{"compound": "Si3Ge3N8", "space_group": "C2", "method": "PBEsol", "formation energy [eV/atom]": -0.6}
{"compound": "Cu2SrSb2", "space_group": "P4/nmm", "system": "neutral missing Cu atom (VCu) (4-fold site), 30-atom cell", "method": "PBEsol", "density of states within about 0.4 eV of the Fermi level [states/eV per atom]": 0.316}
{"compound": "Si2CGe", "space_group": "R3m", "system": "(11-20) slab, 6.9 Å film", "method": "optB86b-vdW", "remark": "doubtful: it includes the strain energy of another functional's geometry", "surface energy [J/m2]": 0.8}
{"compound": "GaIn2P3", "space_group": "Imm2", "system": "neutral In-on-Ga antisite (InGa), 30-atom cell, from the pure elements", "method": "PBEsol", "formation energy [eV]": 0.4}
{"compound": "AlSb", "space_group": "I-4m2", "system": "(100) surface, 5.4 Å film", "method": "PBEsol", "mean distance to the nearest neighbour [Å]": 2.878, "distance between the film's outermost nuclei [Å]": 3.421, "shortest distance between two atoms [Å]": 2.878}
{"compound": "RhGe", "system": "(100) film, about 9 Å thick, with Sb for the outermost Ge", "method": "WC", "calculated band gap [eV]": 0.0}
{"compound": "ZnMg5S6", "space_group": "Cmmm", "system": "neutral missing Mg atom (VMg) (site 3 of 3), 24-atom cell", "method": "PBEsol", "mean outward shift of the defect site's first shell of neighbours [Å]": 0.073, "largest shift of a host atom [Å]": 0.261}
{"compound": "Zr3CN2", "space_group": "Immm", "method": "PET-OMAD-S (machine-learned potential)", "bulk modulus [GPa]": 232}